Computed values

- zinc-blende Si0.5Ge0.5, Cu-on-Si substitution, an ordered alloy, charge 0, spin 1/2, about Cs symmetry, nucleus: Ge with 1 Cu at 2.39 Å and 3 Si at 2.39 to 2.40 Å, with the most spin: DD-PBE0 on HSE06 geometries (remark: not the lowest state that a search found; not HSE06's ground state; probably depends on the cell's size; a mean over unlike nuclei or directions; sensitive to the k-mesh; rough, as it's sensitive to the k-mesh; the isotropic part lacks core polarization) isotropic hyperfine coupling A_iso of the ⁷³Ge nucleus -50.3 MHz, ⁷³Ge anisotropic hf coupling A_aniso (A∥ = A_iso + 2A_aniso) -10.2 MHz